First-principles data

Pm-3m MgAg(100) on P21/c Ag2SiS3(001)
functional: r²SCAN+rVV10
remark: this method failed a lab check: work of separation
ideal work of separation (W_sep): 1.08 J m-2

Sr3In2Ge (space group Cmcm, #63)
functional: r2SCAN
G-modulus: 23 GPa
modulus of elasticity: 56 GPa

R-3c LaAlO3(11-20) on F-43m TiNiSn(110)
functional: r²SCAN+rVV10
ideal work of separation (W_sep): 1.74 J m-2
shortest film–substrate distance: 1.92 angstrom
dipole potential step across the interface: -0.987 eV

Fm-3m Ar(100)/Fm-3m SrO(100) heterointerface
functional: r²SCAN+rVV10 with HSE06 band edges
valence band offset ΔEv (positive if lower in SrO): -6.46 eV
conduction band offset ΔEc (positive if lower in SrO): -0.826 eV

Pm-3m LaCd(110) on Pnma CaZrO3(010), fit 2
functional: r²SCAN+rVV10 with HSE06 band edges
remark: this method failed a lab check: a barrier's change between two metals on one substrate
electron barrier height: 1.01 eV
hole barrier height: 4.62 eV

I4/mmm La2BiO2(103)/Fm-3m SnTe(110) junction
functional: r²SCAN+rVV10
shortest film–substrate distance: 2.27 angstrom
dipole potential step across the interface: -1.10 eV

R32 Ni3S2(10-11) on Fm-3m CaF2(111), fit 2
functional: r²SCAN+rVV10
shortest film–substrate distance: 2.32 angstrom
dipole potential step across the interface: 0.546 eV

Pmmn CuTe(001)/I-42m Cu2CdSnS4(001) junction
functional: r²SCAN+rVV10
remark: this method failed a lab check: work of separation
ideal work of separation (W_sep): 0.280 J m-2

a-Al0.8Nb0.2O1.7 on a GaN substrate
functional: r²SCAN with hybrid band edges
remark: a learned potential made the glass
hole barrier height: 1.41 eV

Li3Au3Sn2 (space group R3m, #160)
functional: r2SCAN
work of adhesion to MgO(001) (r2SCAN): 0.26 J m-2
r2SCAN ratio of work of adhesion on MgO(001) to work of cohesion: 0.25

P-3m1 Ag2BaS2(10-11)/R-3c AlF3(11-20) junction
functional: r²SCAN+rVV10
ideal work of separation (W_sep): 0.533 J m-2
shortest film–substrate distance: 2.40 angstrom
dipole potential step across the interface: -2.54 eV

Fm-3m Pt(111)/Cmcm BaPdS2(110) junction
functional: r²SCAN+rVV10
remark: this method failed a lab check: work of separation
ideal work of separation (W_sep): 1.32 J m-2

C2/m Ca3V2O8(100)/Cmc21 Si2N2O(110) junction
functional: r²SCAN+rVV10
ideal work of separation (W_sep): 1.95 J m-2
shortest film–substrate distance: 1.63 angstrom
dipole potential step across the interface: -1.45 eV

Pm-3m RuAl(100)/P63/mmc InGaO3(0001) junction, lattice match 4
functional: r²SCAN+rVV10
shortest film–substrate distance: 1.92 angstrom
dipole potential step across the interface: -0.744 eV

Pm-3m LiTl(100)/P21/m In6S7(001) Schottky contact
functional: r²SCAN+rVV10 with HSE06 band edges
remark: this method failed a lab check: a barrier's change between two metals on one substrate
electron barrier height: 0.0202 eV
hole barrier height: 0.685 eV

I4/mmm TiAl3(101)/Fm-3m LaBi(100) junction
functional: r²SCAN+rVV10
ideal work of separation (W_sep): 1.54 J m-2
shortest film–substrate distance: 2.66 angstrom
ΔΦ (TiAl3 relative to LaBi): 0.636 eV